| Crystal | Symmetry | Functional | Longitudinal speed of sound in a polycrystal [km/s] | Transverse speed of sound in a polycrystal [km/s] | Elastic Debye temperature [K] |
|---|---|---|---|---|---|
| Al3PAs2 | Cmc21, #36 | DFT (PBEsol) | 6.291 | 3.485 | 412.5 |